- bare Cu(111) surface relative to amorphous HfO2 with 6.7 OH nm⁻², initial uptake of HfCl4 after the inhibitor 2,2,6,6-tetramethyl-3,5-heptanedione (enol) (100 Pa; a full layer wherever it stays), P_prec = 10 Pa: transition-state theory on optB88-vdW//r²SCAN+rVV10 (no better than guessing on published processes) (remark: r2SCAN+rVV10 missed its lab check on sticking probabilities; first steps on ideal surfaces, not a film's selectivity; one patch of a glass that a learned potential made; the limits are for a further step that takes 1 s or no time; this approach missed its lab check on selectivity; uptake on Cu(111) may be too high) lower estimate of log10 of the relative uptake rate, Cu(111) vs. HfO2, at T = 150 °C 4.2, lower estimate of log10 of the relative uptake rate, Cu(111) vs. HfO2, at T = 250 °C 4.4, log10(uptake rate on Cu(111) / uptake rate on HfO2) at 150 °C, upper limit 7.1, log10(uptake rate on Cu(111) / uptake rate on HfO2) at 250 °C, upper limit 8.8